DFT results

1. beta-Si₃N₄ (0001) with 6.0 OH and 6.0 NH groups per nm², reaction O-H* + Ru(acac)2(CO)2 → O-Ru(acac)(CO)2* + Hacac (Ru(acac)2(CO)2 = bis(acetylacetonato)dicarbonylruthenium), 1.50 nm² cell, gas at 10 Pa: transition-state theory on HSE06-D3(BJ)//r2SCAN+rVV10 (remark: r2SCAN+rVV10 missed its lab check on sticking probabilities; the saddle may be that of another motion; the slab has a lower form) Ea(from adsorbed state, 250 °C) in the Arrhenius rate law 1.04 eV, decadic logarithm of the rate coefficient in s⁻¹ for reaction out of the adsorbed state at 250 °C 3.1, log10 of the rate constant of the reverse reaction in s⁻¹ at 250 °C 11.2, log10 of the probability of reaction per gas-surface collision at 250 °C -8.4
2. amorphous MoO3 with 4.1 OH per nm² (a model of molybdenum's native oxide), reaction Mo(cht)(CO)3 → Mo(cht)(CO)2* + CO (Mo(cht)(CO)3 = tricarbonyl(cycloheptatriene)molybdenum), 1.46 nm² cell, gas at 10 Pa: transition-state theory on rev-vdW-DF2//r2SCAN+rVV10 (remark: this method missed its lab check on sticking probabilities; an upper limit; from a constrained structure, not a true saddle; one patch of a glass that a learned potential made; with estimated vibrations) log10 of the probability of reaction per gas-surface collision at 250 °C -4.8
3. C in Fd-3m, interstitial Cl, charge +1, no free-carrier scattering, 1e20 defects/cm³: r2SCAN + T-matrix and Boltzmann transport (remark: this method missed its lab check on dopants that give free carriers) ⟨τph-def⁻¹⟩ at 4 THz 3.9 ns⁻¹, ⟨τph-def⁻¹⟩ at 6 THz 280 ns⁻¹, ⟨τph-def⁻¹⟩ at 8 THz 34 ns⁻¹, ⟨τph-def⁻¹⟩ at 12 THz 210 ns⁻¹, ⟨τph-def⁻¹⟩ at 16 THz 150 ns⁻¹, ⟨τph-def⁻¹⟩ at 24 THz 170 ns⁻¹
4. interstitial H in amorphous In-Ga-Zn oxide (In:Ga:Zn = 4:2:3), 168-atom sample no. 2: HISS + transition-state theory with r2SCAN prefactors (remark: a learned potential made the glass; the activation energy is too high, to judge by measurements; the highest saddle's energy is only estimated) activation energy for defect diffusion (charge +1, 100–400 °C) 1.54 eV, log10 of the diffusion prefactor in cm²/s (charge +1, 100 to 400 °C) -0.8
5. Al(Me-amd)I2* → Al(Me-amd)I* + I* on the Al/Ni-terminated NiAl(110) surface, Me-amd: N,N'-dimethylacetamidinate: RPBE//rev-vdW-DF2 (remark: an earlier saddle may be higher; the reactant is unbound in this method, so this means little; the top lies below the separated reactants or products) activation energy (Ea) relative to the adsorbed reactant state -0.34 eV
6. the aqueous cleavage of the Mo-O bond of MoO2(OH)-OMoO2OH (a cluster model of MoO3) by water, 3 further explicit waters, in pure water, hydrolysis: LC-ωPBE-D3(BJ)/SMD//B3LYP-D4 (remark: this method missed its lab check; includes the metal's uptake of water; the metal may hold too few waters; forms with a further bridge, which can be much lower, were left out) relative Gibbs energy of the pre-reactive complex (25 °C, separated reactants as zero) 7.0 kJ/mol, free energy of the product complex with respect to the isolated reactants at 25 °C 21.6 kJ/mol
7. H–acac bond cleavage in adsorbed Hacac to give acac* and H* on the (101̄1) face of Ru, Hacac: acetylacetone (enol), acac: acetylacetonate: rev-vdW-DF2 (remark: not checked against measurements) surface reaction energy ΔE, each adsorbate in its own cell -0.87 eV
8. bare W(110), reaction AlMe2(OiPr) → AlMe(OiPr)* + Me* (AlMe2(OiPr) = isopropoxodimethylaluminium) at a full inhibitor layer of bis(dimethylamino)dimethylsilane (bound by SiMe2(NMe2)2 → SiC4H12N* + C2H6N*; 1.3 per nm²), 1.48 nm² cell: optB88-vdW//r2SCAN+rVV10 (remark: not checked against measurements; other bonds change too; the inhibitors move aside, over an unknown barrier) energy of the adsorbed products relative to the separated reactants -0.76 eV
9. gas-phase dissociative electron attachment e⁻ + Si(NMe2)4 → Si(NMe2)3⁻ + NMe2: B2GP-PLYP-D3(BJ)//ωB97X-D3(BJ) (remark: not checked against measurements) thermochemical reaction threshold ΔE(0 K) 3.27 eV
10. InGaZnO4 in P2/m, Mn on Ga's site, with its cations ordered, net spin 3 μB at charge +1 and 4 μB at charge 0: DD-r2SCAN (0/+) defect level above the top of the valence band 1.37 eV, (0/+) defect level below the bottom of the conduction band 2.71 eV
11. fluorinated monoclinic ZrO₂(1̄11) surface (18.0 F/nm²), surface Zr atom (bonded to 3 F and 4 O; 2.7 Å below the surface's top heavy atom; one of 3 alike): r2SCAN ΔSCF on r2SCAN+rVV10 geometries (remark: its lab check passed, but had no case like this; the surface is metastable, as it has a lower form; less sure for a transition metal in a compound) XPS chemical shift of Zr 3d5/2 from the substrate component 0.74 eV, Zr 3d5/2 initial-state shift vs. the substrate line 0.54 eV, Zr 3d5/2 XPS shift due to final-state effects, measured from the substrate's own peak 0.20 eV
12. electron-induced dipolar dissociation of gaseous SiClBrI₂ into I⁻ and SiClBrI⁺: B2GP-PLYP-D3(BJ)//ωB97X-D3(BJ) (remark: not checked against measurements) thermochemical reaction threshold ΔE(0 K) 7.51 eV
13. CHNH(ads) → CH(ads) + NH(ads) on mixed-terminated (Al/Rh) RhAl(110): optB88-vdW//rev-vdW-DF2 (remark: the same calculation in rev-vdW-DF2 missed its lab check) activation energy (Ea) relative to the adsorbed reactant state 1.34 eV
14. MoF₂ on the (110) surface of molybdenum precovered with 6.2 iodine atoms per nm², 1.12 nm² cell: r2SCAN+rVV10//rev-vdW-DF2 (remark: the same calculation in rev-vdW-DF2 missed its lab check on clean surfaces) formation energy referenced to solid Mo and gas-phase HF and H₂ -0.73 eV, shift in adsorption energy vs. the clean surface (positive if weaker) 1.41 eV
15. interstitial hydrogen in amorphous gallium zinc oxide (Ga:Zn = 1:1), 162-atom sample no. 2: HISS + transition-state theory with r2SCAN prefactors (remark: a learned potential made the glass; the activation energy is too high, to judge by measurements) log₁₀ Dq (cm² s⁻¹), q = +1, at 100 °C -17.2, log₁₀ Dq (cm² s⁻¹), q = +1, at 200 °C -13.8, log₁₀ Dq (cm² s⁻¹), q = +1, at 300 °C -11.6, log₁₀ Dq (cm² s⁻¹), q = +1, at 400 °C -10.1
16. the gas-phase reaction Co(iPr-amd)2 → Co(iPr-amd)(CH3) + CH3CH(CH3)NC(CH3)NCHCH3, iPr-amd: N,N'-diisopropylacetamidinate: r2SCAN-D4//PBE0-D3(BJ) (remark: not checked against measurements) ΔrH(298 K) 242.7 kJ/mol
17. β-MgPd₃ in Pm3̄m: r2SCAN + Boltzmann transport (remark: this method missed its lab check) electron-phonon resistivity ρe-ph at T = 295 K 8.29 μΩ·cm, electron-phonon resistivity ρe-ph at T = 373 K 10.6 μΩ·cm, electron-phonon resistivity ρe-ph at T = 673 K 18.8 μΩ·cm
18. zincblende Al₀.₇₅Sc₀.₂₅N with 8.33% B cation substitution, stress-free, one quasi-random Al32Sc12B4N48 cell: r2SCAN+rVV10 effective coordination number of N 3.3, average length of bonds to N 1.849 Å
19. the gas-phase ion-pair formation e⁻ + ZnMe(iPr) → Zn(iPr)⁺ + CH3⁻ + e⁻: r2SCAN-D4//ωB97X-D3(BJ) (remark: not checked against measurements) thermochemical reaction threshold ΔE(0 K) 9.73 eV
20. amorphous-phase In₂O₃, O atom (bonded to 4 In; 2.93 Å from the defect) at an O vacancy holding one H (charge -1; as H on metal; the missing O was bonded to 3 In; nearest metals In at 1.8 Å, In at 1.9 Å, In at 2.2 Å, In at 3.5 Å and In at 3.5 Å): r²SCAN (remark: not checked against measurements; a learned potential made the glass; it may ionize in a larger cell; metals trap two of the electrons, and in HSE06 such forms are almost never as stable as charge +1; without the cell's charged background, about 0.2 eV higher per unit of positive charge; with the core hole its sign may differ) initial-state ΔBE(O 1s) vs. the O mean in the defect-free film 0.23 eV, O 1s binding energy shift without final-state effects, relative to the same atom in the absence of the defect -0.12 eV
21. Chevrel phase CdMo₆Se₈, r2SCAN structure: PBEsol + Boltzmann transport with a constant relaxation time (remark: the same calculation in r2SCAN missed its lab check on Hall coefficients for a constant mean free path) weak-field ordinary Hall coefficient at 295 K with the magnetic field along the a axis 6.44 ×10⁻¹⁰ m³/C, ordinary part of the weak-field Hall coefficient at 295 K for H//c (RH < 0 if electron-like) 8.54 ×10⁻¹⁰ m³/C, direction-averaged ordinary low-field Hall coefficient RH at 295 K (negative for electrons) 7.14 ×10⁻¹⁰ m³/C
22. amorphous TiO2 with 4.1 OH per nm², tetrakis(dimethylamido)hafnium adsorbed on a full inhibitor layer of aniline (bound by aniline + OH* → C6H6N* + H2O; 2.7 per nm²), less one molecule per cell,, 1.46 nm² cell, gas at 10 Pa: transition-state theory on r2SCAN+rVV10 (remark: not checked against measurements; one patch of a glass that a learned potential made; with estimated vibrations) log10 of the equilibrium fractional coverage of the molecular (non-dissociated) precursor state at 250 °C, ignoring its reactions 0.0
23. one manganese atom on an unsupported 1H-MoTe₂ monolayer with a pair of tellurium vacancies stacked directly above one another in the two faces: RPBE on r2SCAN+rVV10 geometries (remark: not checked against measurements; assumes that the spin changes freely; leaving the opening costs more) ΔE‡ for passage through the sheet from the most stable site 0.98 eV
24. gas-phase reaction PCl2(SH) → PCl2 + SH: a collision-limit estimate on CCSD(T)//PBE0-D3(BJ) (remark: not checked against measurements) log10 of an upper bound on the high-pressure rate constant in s⁻¹ at 200 °C -10.6, log10 of an upper bound on the high-pressure rate constant in s⁻¹ at 300 °C -5.7, log10 of an upper bound on the high-pressure rate constant in s⁻¹ at 400 °C -2.3
25. In-Ga-Zn oxide (amorphous, 3:1:1 metal atomic ratio), O atom (neighbours Ga at 1.94 Å (which has 4 O), In at 2.07 Å (4 O), In at 2.19 Å (6 O), In at 2.30 Å (6 O)), defect-free, quenched sample 2, 1 eV broadening, energy scale calibrated to ZnO's measured peak: LAK with a full core hole on r2SCAN geometries (remark: not checked against measurements; a learned potential made the glass) O K-edge absorption cross section at the 1st of 2 peaks 1.00 Mb, O K-edge XAS peak cross-section (peak 2 of 2) 0.84 Mb
26. gas-phase dissociation ZnMePh⁻ → ZnMe⁻ + Ph: ωB97M-V//ωB97X-D3(BJ) (remark: not checked against measurements; the ion is at best metastable) fragmentation energy at 0 K 2.44 eV
27. HfZrO4 in Pc, Ge on Hf's site, polar orthorhombic phase, Hf and Zr in alternate (001) planes, charge +1, spin 1/2, about C1 symmetry, nucleus: Zr with 7 O at 2.01 to 2.39 Å, 2.39 Å from the atom with the most spin: PBEsol on HSE06 geometries (remark: the isotropic part lacks core polarization) axial hyperfine parameter b of ⁹¹Zr (defined by A∥ = a + 2b) -0.56 MHz
28. vacant O site with NH introduced, near the interface of amorphous Al₂O₃ on amorphous InGaZnO₄, 0.2 Å into the amorphous InGaZnO4 from interface 1: r²SCAN (remark: one site in one model; shallow levels aren't counted; the passivant doesn't stay bonded at the defect; includes a wider rearrangement of the stack) stable charge state q at EF = EV (amorphous InGaZnO₄) 4 e, thermodynamically stable charge state for EF at the a-InGaZnO₄ CBM 0.00 e
29. gaseous SnCl3I: PBE0-D3(BJ) molecular dipole 1.37 D, HOMO level -8.59 eV, calculated HOMO/LUMO gap, ΔEH-L 5.25 eV, ZPE 11.2 kJ/mol, standard entropy S° at 298 K 392 J/(mol K), harmonic vibrational frequency of the most intense IR band 394 cm^-1
30. wurtzite ZnO co-doped with Li (16.7% of cation sites) and Y (16.7% of cation sites), stress-free, one quasi-random Zn32Li8Y8O48 cell, single domain: r²SCAN (remark: not checked against measurements) elastic constant C11 150 GPa, elastic constant C12 101 GPa, elastic constant C13 85 GPa, elastic constant C33 152 GPa, elastic constant C44 38 GPa
31. gas-phase reaction In(NMe2) → In + NMe2: ωB97M-V//PBE0-D3(BJ) (remark: not checked against measurements; spin-orbit coupling is treated only roughly) BDE_298 236.3 kJ/mol, reaction free energy at 298 K and 1 bar 198 kJ/mol, reaction free energy at 500 K and 1 bar 172 kJ/mol, reaction free energy at 700 K and 1 bar 147 kJ/mol
32. Sn-O bond-breaking step in wet etching of a tin-oxo resist by aqueous NH₃ (cluster model Sn(CH₃)(OH)₂-OSn(OH)₂CH₃), 3 further explicit waters, etchant at 1 mol/L, a path on which the metal first binds the new group: B3LYP-D4/C-PCM (remark: this method missed its lab check; the metal has fewer neighbors than in many solids, so may react far more easily than its film; the metal may hold too few waters; ωB97M-V's barriers on metals are below measured ones; forms with a further bridge, which can be much lower, were left out) Gibbs free energy increase at 25 °C between the two points that define the ωB97M-V barrier 28.3 kJ/mol